Calculated properties

GGA-PBE gives CoNiCu2 (P3m1, #156) a lattice parameter a of 2.515 angstrom, a unit-cell parameter c of 8.344 angstrom, a mass density of 8.890 g/cm^3, a ⟨dNN⟩ of 2.485 angstrom and an average distance d_avg from Co to the 12 nearest atoms of 2.513 angstrom.

PBE+D3(BJ) predicts that a sheet of InTe (two layers, parallel, Te over Te) has a lattice parameter a of 4.288 angstrom, a ⟨dNN⟩ of 2.815 angstrom, a thickness between the outermost atoms of 15.24 angstrom and a center-to-center interlayer distance of 9.637 angstrom.

GGA-PBEsol gives In2GaP2Sb (P3m1, #156) a lattice parameter a of 4.194 angstrom, a unit-cell parameter c of 10.41 angstrom, a mass density of 5.060 g/cm^3, a ⟨dNN⟩ of 2.507 angstrom and an average distance d_avg from P to the 4 nearest atoms of 2.511 angstrom.

GGA-PBE predicts that GaAlN2 (Pmn2_1, #31) has a lattice parameter a of 3.172 angstrom, a cell parameter along the b axis of 5.495 angstrom, a unit-cell parameter c of 5.136 angstrom, a mass density of 4.627 g/cm^3, a ⟨dNN⟩ of 1.915 angstrom and an average distance d_avg from Ga to the 4 nearest atoms of 1.965 angstrom.

PBE+D3(BJ) gives a sheet of BiInSeTe2 a lattice parameter a of 4.218 angstrom, a ⟨dNN⟩ of 2.958 angstrom and a thickness between the outermost atoms of 6.949 angstrom.

PBE+D3(BJ) gives a freestanding sheet of TiSe2 (titanium(IV) selenide) (parallel bilayer, Se-on-Se stacking) a lattice parameter a of 3.479 angstrom, a ⟨dNN⟩ of 2.544 angstrom, a thickness between the outermost atoms of 9.680 angstrom and a center-to-center interlayer distance of 6.545 angstrom.

DFT-LDA gives PbSnSeTe (P4/mmm) a lattice parameter a of 4.370 angstrom, a unit-cell parameter c of 6.148 angstrom, a mass density of 7.531 g/cm^3, a ⟨dNN⟩ of 3.074 angstrom and an average distance d_avg from Se to the 6 nearest atoms of 3.085 angstrom.

rev-vdW-DF2 gives a freestanding sheet of CdBr2 (cadmium dibromide) a lattice parameter a of 4.001 angstrom, a ⟨dNN⟩ of 2.801 angstrom and a thickness between the outermost atoms of 3.167 angstrom.